Calculated properties

Compound  Symmetry  System  Theory  Remark  Volume per atom [Å3/atom]
Mn15Co  Cmmm  -  DFT (PBEsol)  doubtful  10.5
CdBeGe$_{2}$As$_{4}$  No. 121  -  DFT (PBEsol)  -  22.1
Cd$_{3}$BeTe$_{3}$S  No. 160  -  DFT (PBEsol)  -  28.2
GaSiP  No. 160  -  OFR2  -  20.0
Y-Ta-Nb-Sn compound Y$_{2}$TaNbSn$_{2}$  No. 115  -  HSE06 hybrid DFT  -  23.7
Au-Cu compound Au$_{7}$Cu  No. 139  -  HISS  -  16.9
SnCl$_{3}$F$_{3}$Si  No. 12  -  r2SCAN+D3(BJ)  -  23.5
AlGaBAs$_{2}$P  No. 1  P1 chemical order, 56% hetero-pairs  HSE06 hybrid DFT  -  18.7